When a C atom (in C5H13O2Si; bonded to 3 H and O; one of 2 alike) of the adsorbed product of the step O-H* + Si(nPr)(OMe)3 → O-Si(nPr)(OMe)2* + MeOH on HfO2(-111) (monoclinic, hydroxylated, 2.3 terminal OH nm⁻² + 2.3 bridging OH nm⁻²) (coverage 0.76 per nm²) is calculated with HSE06 ΔSCF on r2SCAN+rVV10 geometries (remark: not checked against measurements; the product may have lower forms), the core-level C 1s binding-energy shift (relative to C bonded to 3 H and O in gaseous Si(nPr)(OMe)3, a mean over 3 such atoms) is -0.85 eV. We ran all-electron r2SCAN ΔSCF on r2SCAN+rVV10 geometries on a C atom (bonded to H and 2 C; one of 2 alike) of gaseous pyrrole (isolated molecule) and found that its C 1s CLS relative to C coordinated to 4 H in an isolated CH4 molecule is -0.98 eV. We ran PBEsol ΔSCF on r2SCAN+rVV10 geometries on a C atom (bonded to 2 H, O and C; one of 4 alike) of intact adsorbed Hf(OEt)4 on amorphous SiO2 bearing 4.1 silicon-bound CH3 groups per square nanometer (coverage 0.34 per nm²) (remark: not checked against measurements; one small patch, and a learned potential made the glass) and found that its core-level C 1s binding-energy shift (relative to C bonded to 2 H, O and C in gaseous Hf(OEt)4) is -0.96 eV. We ran RPBE ΔSCF on r2SCAN+rVV10 geometries on a C atom (bonded to H and 2 C, and to Ru of the surface; one of 2 alike) of intact adsorbed HfCp2Me2 on Ru(0001) (clean surface) (coverage 0.99 per nm²) (remark: not checked against measurements; partly dissociated, with a bond stretched by over 18%) and found that its core-level C 1s binding-energy shift (relative to C bonded to H, 2 C and Hf in gaseous HfCp2Me2, after adding the adsorbate-free surface's work function) is -1.10 eV. We ran r2SCAN ΔSCF on r2SCAN+rVV10 geometries on a C atom (bonded to 3 H and Si; one of 2 alike) of intact adsorbed SiMe2(NMe2)2 on bare Al(111) (coverage 0.91 per nm²) (remark: not checked against measurements; the hole is probably overscreened in this small cell) and found that its C 1s CLS (reference: C bonded to 3 H and Si in gaseous BDMADMS, adsorbate-free surface WF added) is -0.45 eV and its final-state (screening) part of the C 1s shift (relative to C bonded to 3 H and Si in gaseous SiMe2(NMe2)2, after adding the adsorbate-free surface's work function) is -1.80 eV. We ran PBEsol ΔSCF on r2SCAN+rVV10 geometries on a C atom (in C5H5; bonded to H and 2 C; one of 4 alike) of the adsorbed product of the step Si-H* + CoCp2 → Si-C5H5* + CoH(C5H5) on Si(100)-(2×1), with one H on each dimer atom (coverage 0.85 per nm²) (remark: not checked against measurements; the product may have lower forms) and found that its C 1s CLS relative to C coordinated to 4 H in an isolated CH4 molecule is -2.06 eV. We ran r2SCAN ΔSCF on r2SCAN+rVV10 geometries on a C atom (in C8H19N2OW; bonded to 3 H and C; one of 6 alike) of the adsorbed product of the step O-W(NtBu)2(NMe2)* + H2O → O-W(NtBu)2(OH)* + HNMe2 (earlier: W(NtBu)2(NMe2)2 binds at O-H and loses NMe2 as HNMe2) on a-InGaZnO4 functionalized with OH at 6.9 groups/nm² (coverage 0.86 per nm²) (remark: not checked against measurements; one small patch, and a learned potential made the glass; the surface is metastable, as it has a lower form; the product may have lower forms) and found that its core-level C 1s binding-energy shift (relative to C bonded to 3 H and C in gaseous W(NtBu)2(NMe2)2) is -0.32 eV, its initial-state part of the C 1s shift (relative to C bonded to 3 H and C in gaseous W(NtBu)2(NMe2)2) is 0.46 eV and its final-state (screening) part of the C 1s shift (relative to C bonded to 3 H and C in gaseous W(NtBu)2(NMe2)2) is -0.78 eV. When a C atom (bonded to 2 F and C, and to Ge of the surface; C-F 1.36 to 1.37 Å, C-C 1.50 Å, C-surface Ge 2.03 Å) of intact adsorbed hexafluorobutadiene on Ge(100)-p(2×2) (clean, buckled dimers) (coverage 0.78 per nm²) is calculated with PBEsol ΔSCF on r2SCAN+rVV10 geometries (remark: not checked against measurements), the C 1s CLS vs. the C site with 2 F and one C as bonded neighbors in gas-phase C4F6 is -2.58 eV. We ran HSE06 ΔSCF on r2SCAN geometries on a pair made of a vanadium dopant on a Si site and a Ga dopant on a Si site in 4H-silicon carbide (4H polytype, charge 0, on the Si site with 4 C at 1.89 to 1.90 Å and the Si site with 4 C at 1.88 to 1.89 Å, atom: C with 1 V at 1.87 Å, 2 Si at 1.87 Å and 1 Ga at 2.05 Å, 1.9 Å from the defect) (remark: such values missed their lab check) and found that its C 1s binding energy shift with respect to the corresponding site in the pristine bulk is -0.20 eV and its C 1s core-level shift with respect to the site-averaged pristine bulk value is -0.17 eV. When a C atom (bonded to 1 H at 1.10 Å and 3 Si at 1.85 to 1.88 Å; bonded to the added H; 2.2 Å into the 4H-SiC from the interface) at a Si vacancy with added 2 H (charge -2; 2.2 Å into the 4H-SiC from the interface) in a stack of SiO2 on 4H-SiC(11-20) is calculated with HSE06 ΔSCF (remark: atoms' shifts narrowly missed their lab check; one small model of the interface), the C 1s XPS peak shift toward higher binding energy relative to the mean line inside defect-free 4H-SiC is -1.10 eV. We ran HSE06 ΔSCF on r2SCAN+rVV10 geometries on a C atom (bonded to 3 H and Ga; C-Ga 2.00 Å; one of 2 alike) of intact adsorbed GaMe3 on NH2- and NH-covered beta-phase Si3N4(10-10) (4.5 and 4.5 per nm², respectively) (coverage 0.76 per nm²) (remark: not checked against measurements) and found that its E_B(C 1s) − E_B(C 1s, C bonded to 3 H and Ga in gas-phase GaMe3) is -1.94 eV. We ran r2SCAN ΔSCF on r2SCAN+rVV10 geometries on a C atom (in C16H41HfN4; bonded to 2 H, N and C; one of 8 alike) of reacted Hf(NEt2)4 (turned into C16H41HfN4 (with H from the slab, on O)) on hydroxylated monoclinic ZrO2(-111), with 4.5 bridging OH per nm² (coverage 0.56 per nm²) (remark: not checked against measurements; other products may be lower) and found that its core-level C 1s binding-energy shift (relative to C bonded to 2 H, N and C in gaseous Hf(NEt2)4, a mean over 8 such atoms) is -0.37 eV, its initial-state part of the C 1s shift (relative to C bonded to 2 H, N and C in gaseous Hf(NEt2)4, a mean over 8 such atoms) is 0.26 eV and its final-state (screening) part of the C 1s shift (relative to C bonded to 2 H, N and C in gaseous Hf(NEt2)4, a mean over 8 such atoms) is -0.63 eV. We ran RPBE ΔSCF on r2SCAN+rVV10 geometries on a C atom (bonded to 3 H and O) of intact adsorbed MeOH on Pd(111) (clean surface) (coverage 0.95 per nm²) (remark: not checked against measurements) and found that its core-level C 1s binding-energy shift (relative to C bonded to 3 H and O in gaseous MeOH, after adding the adsorbate-free surface's work function) is -1.51 eV. We ran PBEsol ΔSCF on r2SCAN+rVV10 geometries on a C atom (in C6H18N3Ti; bonded to 3 H and N; C-N 1.46 Å; one of 5 alike) of the adsorbed product of the step Ti(NMe2)4 → Ti(NMe2)3* + NMe2* on Mo(110) (clean surface) (coverage 0.89 per nm²) (remark: not checked against measurements; the product may have lower forms) and found that its core-level C 1s binding-energy shift (relative to C bonded to 3 H and N in gaseous Ti(NMe2)4, a mean over 8 such atoms, after adding the adsorbate-free surface's work function) is -0.51 eV. We ran PBEsol ΔSCF on r2SCAN+rVV10 geometries on a C atom (in C9H15Pt; bonded to H, 2 C and Pt, and to Ir of the surface) of the adsorbed product of the step Pt(MeCp)Me3 → C9H15Pt* + H* (Pt(MeCp)Me3 dissociates at a C-H bond of the ring's methyl) on Ir(111)-(2×2) with 0.25 ML of O in fcc sites (coverage 0.98 per nm²) (remark: not checked against measurements; the product may have lower forms) and found that its core-level C 1s binding-energy shift (relative to C bonded to H, 2 C and Pt in gaseous Pt(MeCp)Me3, C-C 1.43 Å, C-Pt 2.33 Å, after adding the adsorbate-free surface's work function) is 0.05 eV. When a C atom (in C7H11HfN; bonded to H, 2 C and Hf; one of 5 alike) of the adsorbed product of the step O-H* + O-Hf(C5H5)(NMe2)2* → (O)2Hf(C5H5)(NMe2)* + HNMe2 (earlier: HfCp(NMe2)3 binds at O-H and loses NMe2 as HNMe2) on hexagonal La2O3(0001) hydroxylated to 10.0 OH groups/nm² (coverage 0.83 per nm²) is calculated with PBEsol ΔSCF on r2SCAN+rVV10 geometries (remark: not checked against measurements; one of several forms of this termination; the surface is metastable, as it has a lower form; the product may have lower forms; a little less sure, as it converged slowly), the C 1s chemical shift ΔE_b against C with H, 2 C and Hf neighbours in HfCp(NMe2)3 vapour is -1.19 eV. We ran r2SCAN ΔSCF on r2SCAN+rVV10 geometries on a C atom (bonded to 3 H and O) of intact adsorbed MeOH on hydroxylated (0001)-oriented α-Al2O3 slab with 5.1 singly coordinated and 5.1 bridging OH groups per nm² (coverage 0.73 per nm²) (remark: not checked against measurements; a bond of the surface opens) and found that its C 1s core-level shift (CLS) with respect to carbon bonded to 3 H and one O in the free methanol molecule is 0.53 eV, its initial-state part of the C 1s shift (relative to C bonded to 3 H and O in gaseous MeOH) is 1.70 eV and its final-state (screening) part of the C 1s shift (relative to C bonded to 3 H and O in gaseous MeOH) is -1.17 eV. When a C atom (in C2H5S; bonded to 2 H, C and S) of reacted EtSH (split into C2H5S (on Y) and H (on O)) on fluorinated bixbyite Y2O3(111) surface (3.1 bridging F/nm²) (coverage 0.52 per nm²) is calculated with HSE06 ΔSCF on r2SCAN+rVV10 geometries (remark: not checked against measurements; other products may be lower), the CLS of C 1s relative to C bonded to 2 H, C and S in ethanethiol vapour is -1.52 eV. When a C atom (in CH3O; bonded to 3 H and O) of reacted Si(nPr)(OMe)3 (split into C5H13O2Si (on W) and CH3O (on W)) on W(110) (clean surface) (coverage 0.67 per nm²) is calculated with RPBE ΔSCF on r2SCAN+rVV10 geometries (remark: not checked against measurements; other products may be lower), the core-level C 1s binding-energy shift (relative to C bonded to 3 H and O in gaseous Si(nPr)(OMe)3, a mean over 3 such atoms, after adding the adsorbate-free surface's work function) is -1.40 eV. When a C atom (in CH3In; bonded to 3 H and In) of the adsorbed product of the step InMe2* → InMe* + Me* (earlier: InMe3 dissociates at its bond to Me) on pristine TiN (100) facet (coverage 0.86 per nm²) is calculated with RPBE ΔSCF on r2SCAN+rVV10 geometries (remark: not checked against measurements; the program warned about the relaxation's electronic state; the product may have lower forms), the chemical shift ΔE_b of the C 1s core level, vacuum-referenced by adding the adsorbate-free surface's work function, relative to C bound to 3 H and In in an isolated In(CH3)3 molecule is -2.79 eV. We ran HSE06 ΔSCF on r2SCAN+rVV10 geometries on a C atom (in C4H13N2Si; bonded to 3 H and N; one of 4 alike) of the adsorbed product of the step O-H* + SiH(NMe2)3 → O-SiH(NMe2)2* + HNMe2 on hydroxylated wurtzite ZnO(10-10) with 3.0 on-top OH, 3.0 μ-OH and 3.0 H2O per square nanometre (coverage 0.75 per nm²) (remark: not checked against measurements; the product may have lower forms) and found that its chemical shift ΔE_b of the C 1s core level relative to C with 3 H and one N as bonded neighbours in an isolated HSi(NMe2)3 molecule is -0.63 eV. We ran PBEsol ΔSCF on r2SCAN+rVV10 geometries on a C atom (bonded to 2 H, C and S; one of 2 alike) of intact adsorbed Et2S on bare Cu(111) (coverage 1.14 per nm²) (remark: not checked against measurements) and found that its core-level C 1s binding-energy shift (relative to C bonded to 2 H, C and S in gaseous Et2S, after adding the adsorbate-free surface's work function) is -0.82 eV. We ran PBEsol ΔSCF on r2SCAN+rVV10 geometries on a C atom (in CHO2; bonded to H and 2 O) of reacted HCOOH (split into CHO2 (on Ga) and H (on O)) on clean β-Ga2O3(010) surface (coverage 0.73 per nm²) (remark: not checked against measurements; the surface is metastable, as it has a lower form; other products may be lower; less sure, as electrons probably drifted into a level that the hole pulls down) and found that its C 1s binding energy shift vs. gaseous HCOOH (reference C bonded to H and 2 O) is -0.75 eV. When a C atom (bonded to H and 2 C; C-C 1.35 to 1.46 Å; the lower in binding energy of 2 such) of gaseous 1-methylcyclopentadiene (MeCpH) (isolated molecule) is calculated with CCSD(T) with a fixed core hole on r2SCAN+rVV10 geometries, the C 1s CLS relative to C coordinated to 4 H in an isolated CH4 molecule is -0.82 eV.